PBEsol on rescaled r²SCAN geometries run on copper (Cu) (Fm-3m), Si-S complex formed by replacing two Cu atoms with one Si and one S, 108-site supercell, pair separation 5.24 Å, ideal site separation 5.05 Å, 1 common host neighbor (remark: the same calculation in r2SCAN missed its lab check on indium's pairs in Cu and Ag) finished: binding energy (positive if they attract) = -0.017 eV
HSE06+rVV10 on r²SCAN+rVV10 geometries run on one Sn atom on free-standing monolayer 1T-HfS2 with one S vacancy in the upper face (remark: the same calculation in r2SCAN+rVV10 missed its lab check) finished: binding energy (at its deepest site, against the free atom, positive if bound) = 3.10 eV, energy relative to the free atom (at the transition state for passing through) = 0.75 eV, energy relative to an adatom on the pristine sheet (at its deepest site) = -1.22 eV, energy relative to an adatom on the pristine sheet (at the transition state for passing through) = 2.63 eV